Crystal & Space group & Case & Method & Remark & Result \\
\hline
GaP & - & antimony substitutional on gallium & HSE06 hybrid DFT & - & ε(2+/+) − Ev 1.04 eV; Ec − ε(2+/+) 1.22 eV; ε(+/0) − Ev 1.35 eV; Ec − ε(+/0) 0.91 eV \\
amorphous SiO2 with 4.1 OH per nm² & - & reaction [CH2O3S]H* + RuO4 → [CH2O3S]ORuO2(OH)* at a full inhibitor layer of methanesulfonic acid (bound by MeSO3H + OH* → CH3SO3* + H2O; 3.4 per nm²), 1.45 nm² cell & rev-vdW-DF2//r2SCAN+rVV10 & not checked against measurements; one patch of a glass that a learned potential made; the slab has a lower form & reaction energy from the separated reactants to the adsorbed products -0.83 eV \\
Pca2₁ HfO2 with 3.12% Mg on cation sites, compensated by vacancies on 1.56% of O sites & - & (001) film at +3% biaxial strain, one quasi-random Hf31MgO63 cell, single domain, axis 1 the long one and 3 along the polarization as counted from fluorite & DFT-LDA & not checked against measurements & elastic constant C44 82 GPa; elastic constant C55 64 GPa; elastic constant C66 100 GPa \\
polar orthorhombic (Pca21) ZrO2 with La on 6.25% of the cation sites and Ta on 6.25% of the cation sites & - & stress-free, one quasi-random Zr28La2Ta2O64 cell, single domain, axis 1 the long one and 3 along the polarization as counted from fluorite & HSE06 hybrid DFT & not checked against measurements & d33 -2.1 pm/V; d31 -6.4 pm/V; d32 -1.9 pm/V; d15 -4.9 pm/V; d24 8.0 pm/V; effective thin-film piezoelectric constant d33,f, clamped in plane, along c -4.30 pm/V \\
low-density non-crystalline InGaZnO4 (mass density 4.75 g/cm³) & - & O atom (bonded to 1 In and 2 Ga; 3.86 Å from the defect) at interstitial H (charge -1; as a hydroxyl; nearest metals Ga at 2.4 Å, In at 2.5 Å, Zn at 2.7 Å, In at 2.9 Å and In at 3.0 Å) & LAK on r2SCAN geometries & such values missed their lab check; a learned potential made the glass; metals trap two of the electrons, and in HSE06 such forms are almost never as stable as charge +1; the sign means little, as η is near 1 & ¹⁷O quadrupolar coupling constant C_Q 4.83 MHz \\
hydroxylated monoclinic HfO2(-111) surface (2.3 terminal OH/nm², 2.3 bridging OH/nm²) & - & Cl atom (in Cl4Ta; bonded to Ta; one of 2 alike) of the adsorbed product of the step O-H* + TaCl5 → O-TaCl4* + HCl, coverage 0.76 per nm² & PBEsol ΔSCF on r2SCAN+rVV10 geometries & its lab check passed, but had no case like this; the product may have lower forms & Cl 2p3/2 XPS binding energy referred to the vacuum level of the surface before adsorption and calibrated to a single measured peak 203.65 eV \\
clean Si(111)-2×2 with adatoms & - & gain peak (mostly the Si-H stretch of SiH bonded to four Si) in the infrared difference spectrum (after less before, reacting groups only, field normal to the surface, 20 cm-1 line width) of the step BH3(g) → BH2* + H* (at an adatom and the nearest rest atom (bare Si and bare Si)), 1.5 nm² cell & r2SCAN+rVV10 & the product may have lower forms & harmonic frequency 2120 cm-1 \\
Pca2₁ ZrO2 with 6.25% Cd on cation sites, compensated by vacancies on 3.12% of O sites & - & stress-free, one quasi-random Zr30Cd2O62 cell & r2SCAN+rVV10 & - & Z*(Cd), mean 2.48 e; Z*(Zr), mean 5.33 e; Z*(O), mean -2.66 e \\
Ga vacancy near the interface of Al2O3 on GaN(0001) & - & 3.4 Å into the GaN from interface 1, the Ga face, (0001), of GaN against Al2O3, at a site bonded to 4 N, Fermi level at the VBM of GaN, against α-Ga & r2SCAN meta-GGA & one site in one model; the defect moves or rebonds away from this site; includes a wider rearrangement of the stack; not checked against measurements & defect formation energy E_f for q = +1 7.07 eV \\
Nb2C & P-3m1 & - & RPBE + Boltzmann transport with electron-phonon scattering & the same calculation in r2SCAN missed its lab check on Hall coefficients for a constant mean free path; the lattice has imaginary phonons at 295 K in one or more functionals & ordinary low-field Hall coefficient RH for B ∥ a at 295 K (negative for electrons) -32.7 ×10⁻¹⁰ m³/C; initial slope dρ_H/dB of the ordinary Hall resistivity at 295 K for B ∥ c (negative if electron-like) -23.1 ×10⁻¹⁰ m³/C; ordinary ⟨RH⟩ (295 K, B → 0, orientation average) -29.5 ×10⁻¹⁰ m³/C; lattice-scattering-limited Hall mobility at 295 K based on averages over directions 88 cm²/(V s) \\
the aqueous cleavage of the Si-N bond of Si(NH2)3-NH2 (a cluster model of silicon nitride) by HF with acetic acid & - & 3 further explicit waters, etchant at 1 mol/L, its parts already together, associative path & LC-ωPBE-D3(BJ)/SMD//B3LYP-D4 & this method missed its lab check; ωB97M-V's Si-N barriers are far below those from measured etch rates & Gibbs free energy barrier at 25 °C (largest rise from the reactants or any preceding minimum, including off-path minima) 44.1 kJ/mol; lg(k/s⁻¹) per bond from Eyring theory at 25 °C and c(preassociated etchant) = 1 mol/L 5.1 \\
O_i in a supercell of m-HfO2(001) between Ti3AlC(001) electrode slabs & - & 2.1 Å from the electrode's outer plane at interface 2, 7.5×10¹³ per cm² & DFT (PBEsol) & one site in one model & change in the electrode's Bader electron count caused by the defect -0.46; atoms-in-molecules (AIM) net charge on the oxygen atom -1.31 e \\